First-principles data

| crystal | symmetry | system | theory | remark | result |
|---|---|---|---|---|---|
| CuPt-ordered GaAlAs2 | - | - | PBE | - | atomic volume 23.7 Å³ per atom |
| zirconium tantalum germanide ZrTaGe2 | Pmmm, orthorhombic | cell parameters taken from ZrTaSi2 | PBE | - | average DOS within approximately ±0.2 eV of the Fermi level 0.499 states/eV per atom; isotropic shear modulus μ (Hill approximation) 70.66 GPa; VRH-averaged elastic modulus E 186.9 GPa; Poisson's ratio (Voigt–Reuss–Hill average) 0.322; v_L (polycrystal) 5.136 km/s; aggregate shear-wave velocity V_S 2.629 km/s |
| Bi2Te2Se | - | 2D sheet, biaxial in-plane strain ε = -0.75% | PBE+D3 | - | hole effective mass (harmonic mean over directions) 0.317 m_e; ΔE vs. the undeformed cell 0.916 meV per atom; average in-plane stress (tensile positive) -0.616 N/m |
| sodium lithium sulfide Na3LiS4 | P-3m1, trigonal | - | PET-MAD-S 1.6+D3(BJ) (machine-learned potential) | doubtful: the cell is unstable against strain in DFT | bulk elastic modulus 32 GPa |
| ZrTi2GeO8 | P2, monoclinic | +1.5% axial strain in the [010] direction | PBE | doubtful | hole effective mass (harmonic mean over directions) 3.583 m_e |
| cesium mercury selenide Cs2HgSe | Fm-3m, cubic | cell parameters taken from Cs2HgTe | PBEsol | - | average nearest-neighbor distance 3.811 Å; mean distance d_avg of the 8 nearest atoms from the Se site 3.811 Å |
| anhydrite (CaSO4) | Cmcm, orthorhombic | under biaxial strain of +1% in the (100) plane | PBEsol | - | calculated band gap 5.96 eV |
| iron antimonide Fe2Sb | P4/nmm, tetragonal | - | LAK | - | magnetic moment 1.85 Bohr magnetons per atom |